DFT results

Q: What does DFT (r2SCAN) give for the La-decorated O vacancy (2 adjacent Hf replaced with 2 La) in the vicinity of the a-HfO₂-on-a-InGaZnO₄ interface (5.7 angstroms inside the HfO₂ (amorphous) from interface 1) (remark: one site in one model; involves a charge at which the stack's own anions bond to each other; the same calculation in HSE06 missed its lab check)?
A: The transition level above valence band of amorphous InGaZnO4 (+2/0) is 0.98 eV.

Q: What does hybrid DFT (HSE06) give for N substituting for O near the a-Al₂O₃/a-InGaZnO₄ interface (0.6 angstroms inside the InGaZnO₄ (amorphous) from interface 2) (remark: one site in one model; the glass itself may hold the carrier; this method missed its lab check)?
A: The transition level above valence band of amorphous InGaZnO4 (+1/0) is 2.15 eV and the transition level above valence band of amorphous InGaZnO4 (0/-1) is 2.26 eV.

Task: estimate the TASK result for near-interfacial V_O in model 2 of an amorphous SiO₂/InGaZnO₄ bilayer, both layers amorphous (6.6 angstroms inside the InGaZnO₄ (amorphous) from interface 1) (remark: one site in one model; one charge is only metastable; the glass itself may hold the carrier; the defect moves or rebonds away from this site; a lower structure may be missing; the same calculation in HSE06 missed its lab check).
Answer: transition level above valence band of amorphous InGaZnO4 (+2/0) 3.10 eV